DFT results

Task: estimate the PBEsol result for half-Heusler TiNiSi.
Answer: me* 0.85 m0

Task: estimate the PBE+D4 result for tetragonal CdZn₂SSe₂ [I4̄m2].
Answer: me* 0.10 m0

Q: What does WC give for cubic BN [F4̄3m] (+2.4% axial strain along [110] at fixed cross-section)?
A: The me* is 0.38 m0.

As measured, InP (zincblende, F-43m) at ambient pressure has an electron mass of 0.08 m_e (298 K).
Task: estimate the PBEsol+D3(BJ) result for InP (under 2 GPa pressure).
Answer: me* 0.07 m0

Task: estimate the PBEsol result for tetragonal Ga₃AlP₄ [I4̄2m] (lattice fixed to that of Ga₃AlAs₄).
Answer: me* 0.09 m0

Task: estimate the PBEsol result for wurtzite AlN [P63mc] (-0.5% biaxial strain in the (10-10) plane).
Answer: me* 0.30 m0

Task: estimate the WC result for rhombohedral B₆P [R3̄m] (biaxially strained by +2.4% in the (0001) plane).
Answer: me* 0.37 m0

Q: What does PW91 give for rock-salt SrS (uniaxial strain ∥ [001]: -1%) (remark: doubtful)?
A: The me* is 0.41 m0.